Calculated properties

We ran r2SCAN meta-GGA on Ca on Al's site next to Zr on Al's site in wurtzite AlN (P63mc) and found that its (+2/+1) double donor level above the valence band is -0.32 eV, its (+1/0) donor level above the valence band is 0.21 eV and its (0/-1) acceptor level above the valence band is 4.53 eV.

When Si on Ga's site next to a vacancy of In in CuAu-I ordered InGaAs2 (P-4m2) (an ordered alloy) is calculated with r2SCAN meta-GGA (remark: Si_Ga–v_In(-1) can rearrange into a lower defect; Si_Ga–v_In can rearrange into a lower defect), the (0/-1) acceptor level above the valence band is 0.08 eV.

We ran r²SCAN with HSE06 band edges on Sr-site Li in monoclinic B6F2O11Sr3 (P2_1, No. 4) (2a position with (x, y, z) = (0.02, 0, 0.24)) (remark: further charges may be stable) and found that its (0/-1) acceptor level above the valence band is 1.80 eV and its (0/-1) acceptor level below the conduction band is 5.45 eV.

We ran r²SCAN with HSE06 band edges on Zn-site Li in triclinic Ag2CdGa2S8Zn3 (P1, No. 1) (1a position with (x, y, z) = (0.49, 0.83, 0.76)) and found that its (0/-1) acceptor level above the valence band is 0.13 eV and its (0/-1) acceptor level below the conduction band is 2.53 eV.